- 3C-GaP, Li incorporated on the Ga sublattice (LiGa), q = -1, S = 1/2, approximately C_3v symmetry: DD-PBE0 on HSE06 geometries summed spin population Σρ(Ga) 0.08 electrons, summed spin population Σρ(Li) 0.05 electrons, summed spin population Σρ(P) 0.88 electrons
- monoclinic ZrO₂ (P2₁/c, No. 14), Ga-N pair (GaZr–NO), defect charge +3, S = 1/2, O position (3 × Zr, d_avg = 2.09 Å), ~C1 point symmetry: PBEsol on HSE06 geometries summed spin population Σρ(Ga) 0.02 electrons, summed spin population Σρ(N) 0.47 electrons, summed spin population Σρ(O) 0.45 electrons, summed spin population Σρ(Zr) 0.06 electrons
- hexagonal GaN, Mg-Mn pair (MgGa–MnGa), charge state +1, S = 1, approximately Cs symmetry: r2SCAN on HSE06 geometries summed spin population Σρ(Ga) 0.11 electrons, summed spin population Σρ(Mg) 0.01 electrons, summed spin population Σρ(Mn) 1.96 electrons, summed spin population Σρ(N) -0.07 electrons
- monoclinic Ga₂O₃, N-Li pair (N_{O}–Liᵢ), defect charge +1, S = 1/2, O position (3 × Ga, d_avg = 1.87 Å), ~C1 point symmetry: HSE06 summed spin population Σρ(Ga) -0.01 electrons, summed spin population Σρ(Li) 0.00 electrons, summed spin population Σρ(N) 0.89 electrons, summed spin population Σρ(O) 0.12 electrons